Simulation summary

Q: What does r2SCAN+rVV10 give for an isolated slab with 8 metal-atom layers built from bulk ferroelectric Pca21 HfO$_{2}$ in the (011) orientation (polar axis c, with 3 × (O replaced by NH) on each face per 37 Å² cell) (remark: not checked against measurements)?
A: The avg. cation Bader charge, cation layer no. 1 from positive polar face is 2.52 e, the avg. cation Bader charge, cation layer no. 2 from positive polar face is 2.60 e, the avg. cation Bader charge, cation layer no. 3 from positive polar face is 2.65 e, the avg. cation Bader charge, cation layer no. 4 from positive polar face is 2.65 e, the avg. cation Bader charge, cation layer no. 5 from positive polar face is 2.66 e and the avg. cation Bader charge, cation layer no. 6 from positive polar face is 2.64 e.